Simulation summary

Compound  Space group  Case  Method  Calculated bandgap energy [eV]
orthorhombic SnGe4Si  Imm2  at 1.5 gigapascals  GW (G0W0 from r²SCAN)  0.7
tetragonal indium zirconium telluride InZrTe  P4/nmm  -  HSE  0.0
rhombohedral Na3MoO3F3  R3  (0001) in-plane biaxial strain of -3%  r²SCAN+D3(BJ)-ATM  4.5
trigonal gold gallium aluminum antimonide AuGa4AlSb6  P3m1  -  r²SCAN  0.0
rhombohedral TiSi5C6  R3  -  LAK  2.3
hexagonal Zr4AlC2As  P-6m2  fixed Zr4SnC2As cell  HSE  0.0
orthorhombic Si2CGe  Fmm2  -  optB86b-vdW  0.0
monoclinic Cu2Ga2STe3  C2  shear strain of +1.8% between the [100] and [010] directions  HSE  1.4